DFT results

At the LAK on r2SCAN geometries level, an O atom (bonded to 3 In and 1 Zn; 3.24 Å from the defect) at interstitial H (charge -1; as a hydroxyl; nearest metals In at 2.5 Å, In at 2.6 Å, In at 2.6 Å, In at 2.7 Å and Zn at 3.4 Å) in amorphous indium gallium zinc oxide with an atomic ratio of In:Ga:Zn = 5:1:3 (remark: such values missed their lab check; a learned potential made the glass; it may ionize in a larger cell; metals trap two of the electrons, and in HSE06 such forms are almost never as stable as charge +1; includes a lasting rearrangement of the glass) shows a NQCC C_Q for ¹⁷O of -2.29 MHz.
According to r2SCAN meta-GGA, an O atom (bonded to 2 In and 2 Ga at 1.92 to 2.18 Å) in amorphous InGaZnO4 generated with a cooling rate of 270 K/ps (defect-free, melt-quenched sample 4) (remark: such values missed their lab check; a learned potential made the glass) has a NQCC C_Q for ¹⁷O of 1.28 MHz and a quadrupole asymmetry parameter η of 0.85.
According to LAK on r2SCAN geometries, an O atom (bonded to 1 Ga and 2 Zn; 3.09 Å from the defect) at interstitial H (charge -1; as H on metal; nearest metals Zn at 1.6 Å, In at 1.9 Å, In at 3.0 Å, Zn at 3.3 Å and Zn at 3.3 Å) in amorphous In-Ga-Zn oxide (In:Ga:Zn = 2:2:1) (remark: such values missed their lab check; a learned potential made the glass; usually not the lowest form at this charge; includes a lasting rearrangement of the glass) has a NQCC C_Q for ¹⁷O of 3.47 MHz.
At the LAK on r2SCAN geometries level, an O atom (bonded to 2 In and 1 Ga; 3.86 Å from the defect) at interstitial H (charge -1; as H on metal; nearest metals In at 1.9 Å, In at 2.2 Å, In at 2.5 Å, In at 3.4 Å and In at 3.6 Å) in amorphous indium gallium zinc oxide with an atomic ratio of In:Ga:Zn = 10:1:1 (remark: such values missed their lab check; a learned potential made the glass; usually not the lowest form at this charge; includes a lasting rearrangement of the glass) shows a NQCC C_Q for ¹⁷O of 5.18 MHz.